## rhombohedral Y4Zn3Sn in R-3m, no. 166, Ca atom occupying an Y lattice site (Ca_Y) (next to 1 Sn, 6 Y and 7 Zn), 1 in 16
PBEsol results
electronic DOS in a window of about ±0.4 eV centered on the Fermi energy: 0.683 states/eV per atom

## trigonal Ta2MoSe4Te2 in P3m1, no. 156, neutral vacancy on the Ta sublattice (V_Ta) (site 1 of 2), 36-atom cell
rev-vdW-DF2 results
remark: doubtful: the cells may differ in a second way, such as a distortion that only some of them made, so their differences needn't come from the stated change
electronic DOS in a window of about ±0.4 eV centered on the Fermi energy: 0.580 states/eV per atom